[r2SCAN+rVV10] tin selenide (100) (Pnma)/KPrS2(10-14) interface: separation work = 0.545 J/m², shortest distance across the interface = 2.92 angstrom, interface dipole potential = 0.772 eV
[r2SCAN+rVV10] F-43m ScNiSb(100) on P4/nmm SnO(001): separation work = 0.982 J/m², shortest distance across the interface = 2.52 angstrom, interface dipole potential = -0.112 eV
[r2SCAN+rVV10] hafnium nitride (110) with a gold(001) overlayer: ideal work of separation (W_sep) = 2.98 J/m², interfacial work of adhesion (bounded above by 2γ of the metal) = 2.79 J/m², Young contact angle θY = 0 °, vertical distance across the interface = 2.23 angstrom
[r2SCAN+rVV10] Ni3Sn4(20-1)/Pt6Si5(001) interface: separation work = 2.60 J/m², shortest distance across the interface = 2.32 angstrom, CPD = -0.753 eV
[r2SCAN+rVV10] TmMg(111)/cadmium diarsenide (100) interface (remark: this method failed a lab check: work of separation): separation work = 3.25 J/m²
[r2SCAN+rVV10] P21/m V2O5(001) on P-4m2 HgCdTe2(100) [zincblende (110)]: separation work = 0.461 J/m², shortest distance across the interface = 2.33 angstrom, interface dipole potential = 1.96 eV
[r2SCAN+rVV10] dimolybdenum nitride (001)/lead selenide (100) interface (remark: this method failed a lab check: work of separation): separation work = 1.47 J/m²
[r2SCAN+rVV10] hexagonal gallium nitride (11-20)/neodymium niobate (010) interface: separation work = 1.91 J/m², shortest distance across the interface = 1.91 angstrom, interface dipole potential = 0.280 eV
[r2SCAN+rVV10] AgYTe2(001)/titanium trisulfide (001) interface: separation work = 0.251 J/m², shortest distance across the interface = 3.37 angstrom, interface dipole potential = -0.0238 eV
[r2SCAN+rVV10] magnesium telluride (10-10)/SrMg2Bi2(10-11) interface: separation work = 0.441 J/m², shortest distance across the interface = 2.81 angstrom, interface dipole potential = 1.11 eV
[r2SCAN+rVV10] beryllium oxide (10−10) with an antimony(0001) overlayer (remark: this method failed a lab check: a work of adhesion's change between two substrates): ideal work of separation (W_sep) = 0.280 J/m², interfacial work of adhesion (bounded above by 2γ of the metal) = 0.282 J/m², Young contact angle θY = 93.6 °
[r2SCAN+rVV10] rhodium(110)/gallium phosphide (110) interface (remark: this method failed a lab check: work of separation): separation work = 3.48 J/m²
[r2SCAN+rVV10] titanium(0001)/molybdenum mononitride (11-20) interface: separation work = 5.85 J/m², shortest distance across the interface = 2.08 angstrom, CPD = 0.713 eV
[r2SCAN+rVV10] Fd-3m Si(100) on P42/nmc ZrO2(100): separation work = 1.62 J/m², shortest distance across the interface = 1.70 angstrom, interface dipole potential = 2.44 eV
[r2SCAN+rVV10] titanium nitride (001) with a nickel(001) overlayer: ideal work of separation (W_sep) = 2.92 J/m², interfacial work of adhesion (bounded above by 2γ of the metal) = 2.92 J/m², Young contact angle θY = 90.0 °, vertical distance across the interface = 1.97 angstrom
[r2SCAN+rVV10] fcc cobalt(110)/cubic strontium zirconate (100) interface, lattice match 3 (remark: this method failed a lab check: work of separation): separation work = 1.78 J/m²
[r2SCAN+rVV10] Pnma GeSe(100) on Pm-3m Ca3PN(100): separation work = 1.13 J/m², shortest distance across the interface = 1.81 angstrom, interface dipole potential = 1.78 eV
[r2SCAN+rVV10] pentatitanium trisilicide (10-10)/copper(100) interface, lattice match 2: separation work = 3.77 J/m², shortest distance across the interface = 2.31 angstrom, CPD = 0.0928 eV
[r2SCAN+rVV10] P63/mmc Tl(0001) on P63/mmc Ru(0001): separation work = 2.35 J/m², shortest distance across the interface = 2.72 angstrom, CPD = -1.57 eV
[r2SCAN+rVV10] P42/mnm TiO2(110) on Imma Zn2SnO4(001) [spinel (100)]: separation work = 0.838 J/m², shortest distance across the interface = 1.86 angstrom, interface dipole potential = 1.94 eV
[r2SCAN+rVV10] tetragonal yttrium disilicide (001)/Co2FeSi(100) interface: separation work = 5.53 J/m², shortest distance across the interface = 2.29 angstrom, CPD = 0.198 eV
[r2SCAN+rVV10] ditungsten boride (101)/polonium(110) interface: separation work = 2.33 J/m², shortest distance across the interface = 2.48 angstrom, CPD = -0.0465 eV
[r2SCAN+rVV10] Pm-3m ThTe(110) on Cmcm CaSO4(001) (remark: this method failed a lab check: work of separation): separation work = 0.470 J/m²
[r2SCAN+rVV10] potassium bismuth sulfide (10-14)/lithium zinc phosphide (110) interface: separation work = 0.684 J/m², shortest distance across the interface = 2.42 angstrom, interface dipole potential = -1.06 eV
[r2SCAN+rVV10] indium antimonide (110)/Bi2Al4O9(010) interface: separation work = 0.216 J/m², shortest distance across the interface = 2.27 angstrom, interface dipole potential = 0.540 eV
[r2SCAN+rVV10] Cu2HgGeS4(001)/platinum diphosphide (100) interface: separation work = 1.30 J/m², shortest distance across the interface = 2.23 angstrom, interface dipole potential = -0.280 eV
[r2SCAN+rVV10] yttrium monosilicide (010)/SrCaGe(100) interface (remark: this method failed a lab check: work of separation): separation work = 0.983 J/m²
[r2SCAN+rVV10] quartz-structured germanium dioxide (0001) with a cadmium(0001) overlayer (remark: this method failed a lab check: a work of adhesion's change between two substrates): ideal work of separation (W_sep) = 0.360 J/m², interfacial work of adhesion (bounded above by 2γ of the metal) = 0.359 J/m², Young contact angle θY = 103 °
[r2SCAN+rVV10] P21/c HfO2(10-1) on P-1 HfZrO4(101) [baddeleyite (-101)]: separation work = 3.73 J/m², shortest distance across the interface = 2.04 angstrom, interface dipole potential = -0.00395 eV
[r2SCAN+rVV10] NaScO2(0001)/copper aluminum diselenide (101) interface: separation work = 0.283 J/m², shortest distance across the interface = 2.94 angstrom, interface dipole potential = -2.00 eV
[r2SCAN+rVV10] RbLuSe2(11-20)/sodium bifluoride (11-20) interface, lattice match 2: separation work = 0.792 J/m², shortest distance across the interface = 2.15 angstrom, interface dipole potential = 0.643 eV
[r2SCAN+rVV10] In(101) on MoN(10−11) (δ-MoN structure): ideal work of separation (W_sep) = 2.13 J/m², interfacial work of adhesion (bounded above by 2γ of the metal) = 1.03 J/m², Young contact angle θY = 0 °, vertical distance across the interface = 2.15 angstrom